r2SCAN run on La2RhSi (P21/m) finished: average Bader volume of La = 24.6 Å³, average Bader volume of Rh = 26.2 Å³, average Bader volume of Si = 25.3 Å³
r2SCAN run on Mn6RuRh (P4/mmm) finished: average Bader volume of Mn = 12.3 Å³, average Bader volume of Ru = 19.0 Å³, average Bader volume of Rh = 19.0 Å³
r2SCAN run on Ti4CrSb2 (I4/mcm) finished: average Bader volume of Ti = 12.1 Å³, average Bader volume of Cr = 18.6 Å³, average Bader volume of Sb = 33.5 Å³
r2SCAN run on Rh2Pt5 (C2/m) finished: average Bader volume of Rh = 13.5 Å³, average Bader volume of Pt = 15.6 Å³
r2SCAN run on Sc4Sb2AsTe (P2/m) finished: average Bader volume of Sc = 12.0 Å³, average Bader volume of Sb = 37.6 Å³, average Bader volume of As = 33.1 Å³, average Bader volume of Te = 36.8 Å³
r2SCAN run on GeHf₆Sb₂ (P-62m) finished: average Bader volume of Hf = 17.7 Å³, average Bader volume of Ge = 22.8 Å³, average Bader volume of Sb = 29.8 Å³
r2SCAN run on TiTaMnRh (P4mm) finished: average Bader volume of Ti = 9.6 Å³, average Bader volume of Ta = 14.4 Å³, average Bader volume of Mn = 14.6 Å³, average Bader volume of Rh = 19.0 Å³
r2SCAN+rVV10 run on CsHS₆ (P-1) finished: average Bader volume of Cs = 37.0 Å³, average Bader volume of H = 4.0 Å³, average Bader volume of S = 25.7 Å³